DFT results

1. Nb2VWC3 [R3m], neutral Nb interstitial, 28-atom cell: r2SCAN meta-GGA (remark: doubtful: a label or description may not fit the structure that was computed) largest shift of a host atom 2.639 Å
2. Zr3Nb2MoN6 [P-6m2]: GGA-PBEsol bulk modulus 301 GPa
3. TiRh₄Al₅ (110) surface [P4/mmm], 8.3-Å-thick slab: r2SCAN+SOC density of states within about 0.2 eV of the Fermi level 0.496 states/eV per atom
4. YScN₂ [Pmmm]: r2SCAN meta-GGA lattice constant a 3.318 Å, lattice constant b 4.733 Å, lattice constant c 10.00 Å, density 5.134 g/cm³, mean distance to the nearest neighbour 2.315 Å, mean distance from Sc to its 6 nearest neighbours 2.318 Å
5. AuTeSe [P2/c]: DFT-LDA density of states within about 0.4 eV of the Fermi level 0.359 states/eV per atom
6. MnCr₂TeO₈ [Cmmm], neutral chromium vacancy defect, 24-atom host supercell, chemical potentials taken from the elemental phases: r2SCAN meta-GGA (remark: not the ground state; doubtful) defect formation energy 7.8 eV
7. InGa3, (100) film, about 8 Å thick ({110} on the underlying tetragonal axes), with Sn for the outermost Ga: HSE06 hybrid DFT work function 4.1 eV
8. SnSi₂N₄ [P2₁/m]: GGA-PBEsol density 4.442 g/cm³, mean distance to the nearest neighbour 1.772 Å, lattice constant a 7.966 Å, lattice constant b 3.057 Å, lattice constant c 8.106 Å, β of the conventional cell 119.0 °
9. ordered Ge₀.₁₈₇₅Si₀.₈₁₂₅ [Pmm2], neutral silicon vacancy defect (site 9 of 9), cell size N_atoms = 32: GGA-PBEsol theoretical gap between filled and empty levels 0.000 eV
10. YInO3 [P63cm], Hf substituting for Y (site 2 of 2), 1 in 6: r2SCAN meta-GGA lattice constant a 6.237 Å, lattice constant c 12.35 Å, mean distance from the doped site to its 7 nearest neighbours 2.196 Å, change in volume per atom -0.974 %
11. Sn₃Ge₄ [R3̄m], arsenic-for-germanium substitution (site 2 of 4), 1 out of 24: DFT-LDA density of states within about 0.4 eV of the Fermi level 0.142 states/eV per atom
12. Zr₄SnSe₁₀, scandium-for-zirconium substitution (site 1 of 2) in a sheet, x_Sc = 12.5%: r2SCAN meta-GGA work function 6.3 eV